Computed values

Mg3HgSSe3 (Amm2, #38) by LDA -> electron effective mass m* 0.14 m₀
CaSnN2 (I-42d, #122) by PBEsol+D3(BJ) (remark: doubtful: it relaxed to a cell whose proportions differ from the given one's by over 8%) -> electron effective mass m* 0.24 m₀
ScGa2Al2N5 (R3m, #160) by TM -> electron effective mass m* 0.23 m₀
Na2AgAsTe4 (I-4, #82) by PBEsol (remark: doubtful: the gap is so narrow that the bands may be inverted) -> electron effective mass m* 0.86 m₀
Ca4SnGeP4 (Cm, #8) by HSEsol -> electron effective mass m* 0.31 m₀
ScAlPAs (Cm, #8) by r2SCAN -> electron effective mass m* 1.80 m₀
LaGaIn2O6 (R-3) by PBEsol -> electron effective mass m* 0.35 m₀
Cd3HgSeTe3 (R3m, #160) by HISS -> electron effective mass m* 0.09 m₀
SbAsP6 (R3) by LDA -> electron effective mass m* 0.76 m₀
MgAg2SnS4 (I-4) by r2SCAN -> electron effective mass m* 0.20 m₀
LuSc3C2F4 (Cm, #8) by rVV10 (remark: doubtful) -> electron effective mass m* 0.66 m₀
RbGaCl3 (C2/m, #12) by r2SCAN+D3(BJ)-ATM -> electron effective mass m* 0.93 m₀